First-principles data

crystal, space group, system, functional, remark, result
the gas-phase dissociative ionization e⁻ + ZrHCl3 → ZrCl3 + H⁺ + 2 e⁻, -, -, ωB97M-V//ωB97X-D3(BJ), not checked against measurements, thermochemical threshold at 0 K 16.36 eV
the reaction Ir(C2H4)2Cp(g) + 20 N2O(g) → Ir(s) + 9 CO2(g) + 9/2 H2(g) + 20 N2(g) + 2 H2O(g), -, -, r2SCAN+rVV10//rev-vdW-DF2, "this method missed its lab check, putting depositions too far uphill", "electronic energy change of the reaction, ΔE -48.96 eV; ΔG_rxn (200 °C, each gas at 1 bar) -60.37 eV; ΔG_rxn (300 °C, each gas at 1 bar) -62.41 eV; ΔG_rxn (400 °C, each gas at 1 bar) -64.49 eV"
gaseous Hf(EtCp), -, name: (ethylcyclopentadienyl)hafnium, PBE0-D3(BJ)//ωB97X-D3(BJ), not checked against measurements, vertical ionization energy 5.82 eV; EA_vert 0.34 eV
β-gallium sesquioxide, "C2/m, No. 12", Ag at an interstitial site, G0W0 from r2SCAN + r2SCAN relaxation energies, a lower state may be missing; less sure for a partly filled d or f shell; an unsure finite-size correction; the host's gap may be too narrow; not converged with the cell's size; not checked against measurements, (+2/+3) triple donor level above the valence band 0.76 eV
clean (111) facet of Cu, -, "reaction [C5H9O2]* + HfCl4 → Cl* + [C5H9O2]HfCl3* at a full inhibitor layer of pivalic acid (bound by tBuCOOH → C5H9O2* + ½ H2; 3.4 per nm²), 1.48 nm² periodic slab, gas held at 10 Pa", transition-state theory on optB88-vdW//r2SCAN+rVV10, "not checked against measurements; a chelated product may be lower; a product has no bond to the surface, and might desorb; from a constrained structure, not a true saddle; the product can fall back, so it assumes a further step that takes 1 s; the top may be a constrained point on the way into the layer; with estimated vibrations", "log10 of the site-normalized net reaction rate in s⁻¹ at 150 °C, with competing channels neglected -3.6; log10 of the site-normalized net reaction rate in s⁻¹ at 250 °C, with competing channels neglected -4.7; log10 of the site-normalized net reaction rate in s⁻¹ at 350 °C, with competing channels neglected -5.8"
the reaction Al(N(CH3)2)2(iPr-amd)* → Al(N(CH3)2)(iPr-amd)* + N(CH3)2* on Al-terminated θ-CuAl2(001), -, "iPr-amd: N,N'-diisopropylacetamidinate", harmonic transition-state theory on optB88-vdW//rev-vdW-DF2, the same calculation in rev-vdW-DF2 missed its lab check on barriers, "decadic logarithm of the forward rate coefficient in s⁻¹ at 200 °C 6.7; decadic logarithm of the forward rate coefficient in s⁻¹ at 300 °C 7.8; decadic logarithm of the forward rate coefficient in s⁻¹ at 400 °C 8.6; common logarithm of the rate constant of the back reaction in s⁻¹ per site, at 300 °C and unit coverages 4.9; log10 of the reactive sticking coefficient at 300 °C 0.0"
Si(110)-H surface (one H on each top Si atom) at an adsorbed HF coverage of 2.4 per nm², -, "removal of one surface atom as SiF2(g), lateral cell area of 1.25 nm²", RPBE//r2SCAN+rVV10, "not checked against measurements; a rebuilt layer, which a real surface needn't reach; an upper bound", "removal energy at the easiest site found, with any ligands taken from the surface 1.27 eV"
amorphous In-Ga-Zn oxide (In:Ga:Zn = 5:1:6), -, "mean spectrum of 8 random O atoms, defect-free, quenched sample 2, 1 eV broadening, energy scale calibrated to ZnO's measured peak", LAK with a full core hole on r2SCAN geometries, such values missed their lab check; a learned potential made the glass, photon energy at which the O K-edge absorption cross section first reaches 0.25 Mb 531.45 eV; O K-edge absorption centroid position in the 528–548 eV window 538.32 eV; position of the 1st of 2 absorption peaks at the O K edge 533.9 eV; photon energy of O K-edge absorption peak 2 of 2 537.9 eV
aqueous cleavage of the Si-H bond of Si-H on the dimer of a nine-atom cage cut from Si(100) and capped with H (a cluster model of silicon) by water, -, "associative pathway in pure water, 3 extra explicit H2O", ωB97M-V/SMD//B3LYP-D4, this method missed its lab check; the change with temperature is unreliable, ΔG‡ at 80 °C (maximum rise in G from the reactants or any prior minimum) 148.3 kJ/mol; log10 of the Eyring rate constant per bond (s⁻¹) in pure water at 80 °C -9.1; ΔG‡ at 160 °C (maximum rise in G from the reactants or any prior minimum) 162.5 kJ/mol; log10 of the Eyring rate constant per bond (s⁻¹) in pure water at 160 °C -6.6
a (110) superlattice of perovskite SrTiO3 and BaTiO3, -, "3 and 1 cation planes in turn, stress-free, space group Pm", PBEsol, not checked against measurements; its symmetry isn't settled, theoretical electronic band gap 2.02 eV
"short-circuited metal-insulator-metal stack of Ru(0001), monoclinic P21/c Hf0.5Zr0.5O2(001) and Ru(0001)", -, "8 cation planes thick, ordered alloy, clamped to the polar phase's lattice, twofold axis a along the polar phase's long axis, hcp Ru strained to fit the film, abrupt single-domain model, at the narrower of its two interfaces", r2SCAN+rVV10, not checked against measurements; the electrode is strained by up to 5.9%, areal density of contacts between zirconium in the film and ruthenium in the electrode 11.4 per nm²; shortest Zr(film)–Ru(electrode) distance 3.02 Å; average Zr(film)–Ru(electrode) bond length 3.37 Å
amorphous HfO2 with 6.7 OH/nm² after adsorption of 3.3 HCl/nm², -, lateral cell area of 1.20 nm², r2SCAN+rVV10, "a rebuilt layer, which a real surface needn't reach; one patch of a glass that a learned potential made", "mean Bader charge per added chlorine atom bonded to 1 Hf -0.73 e; d(Cl-Hf), mean for added Cl bonded to 1 Hf 2.551 Å"